At the PBEsol level, a (111)-oriented surface of cubic palladium selenide (PdSe₂) (space group Pa3̄) (film thickness 7.2 Å) (remark: doubtful: it includes the strain energy of another functional's geometry) shows a specific surface energy of 0.7 J/m2.

According to PBEsol, a (100)-oriented surface of tetragonal barium silver arsenide (BaAg₂As₂) (space group I4/mmm) (film thickness 6.7 Å) has a specific surface energy of 0.8 J/m2.

According to PET-MAD-S 1.6 (machine-learned potential), the (11-20) surface of α-GeTe (space group R3m) (8.3 Å film) has a specific surface energy of 0.3 J/m2.

According to r2SCAN, the (010) surface of ZrNb2CN2 (space group Immm) (6.7 Å film) has a specific surface energy of 1.5 J/m2.

According to WC, tetragonal MoGeSi(110) (space group I4mm) (film thickness 6.8 Å) (remark: doubtful: it includes the strain energy of another functional's geometry) has a specific surface energy of 2.1 J/m2.

According to PBEsol, a (100)-oriented surface of orthorhombic cobalt gold silicide (CoAuSi₂) (space group Pmn2₁) (film thickness 5.2 Å) has a specific surface energy of 1.6 J/m2.

According to PBE, orthorhombic intermetallic TaW(100) (space group Cmmm) (film thickness 4.8 Å) (remark: doubtful: it includes the strain energy of another functional's geometry) has a specific surface energy of 3.5 J/m2.

At the PBE level, the (10-11) surface of trigonal Te (space group P3121) (15.8 Å film) (remark: doubtful: the cells may differ in a second way, such as a distortion that only some of them made, so their differences needn't come from the stated change) shows a specific surface energy of 0.2 J/m2.

At the PBEsol level, orthorhombic intermetallic Pt₂In₃Al(010) (space group Cmmm) (film thickness 18.8 Å) shows a specific surface energy of 1.3 J/m2.

At the PET-OMat-S+D3(BJ) (machine-learned potential) level, trigonal Al₆SbAs₅(101̄0) (space group P31m) (film thickness 18.3 Å) shows a specific surface energy of 0.9 J/m2.

At the PET-OMAD-S (machine-learned potential) level, a (001)-oriented surface of orthorhombic niobium nitride (Nb₃N₅) (space group Cmcm) (film thickness 10.3 Å) shows a specific surface energy of 1.6 J/m2.

According to MACE-MPA-0 (machine-learned potential), the (11-20) surface of Cs2PdC2 (space group P-3m1) (11.5 Å film) has a specific surface energy of 0.2 J/m2.

At the PBEsol level, a (112̄0)-oriented surface of rhombohedral magnesium zirconium oxide (MgZrO₃) (space group R3c) (film thickness 5.3 Å) (remark: doubtful: it includes the strain energy of another functional's geometry) shows a specific surface energy of 1.3 J/m2.

According to PET-OMat-S (machine-learned potential), the (10-10) surface of TiReSi (space group P-62m) (13.7 Å film) has a specific surface energy of 2.7 J/m2.

According to PET-MAD-S 1.6 (machine-learned potential), a (100)-oriented surface of tetragonal indium gallium antimonide (InGa₂Sb₃) (space group I4̄m2) (film thickness 6.6 Å) has a specific surface energy of 0.5 J/m2.

According to PBE, rock-salt PbS(001) (film thickness 18.0 Å) has a specific surface energy of 0.2 J/m2.